* WNi$_{2}$Si$_{2}$ (tungsten nickel silicide) (I4/mmm): r²SCAN formation energy per atom -0.21 eV/atom
* Cu$_{2}$In$_{3}$Sb$_{2}$ (copper indium antimonide) (C2/m): optPBE-vdW (remark: doubtful: it includes the strain energy of another functional's geometry) formation energy per atom 0.12 eV/atom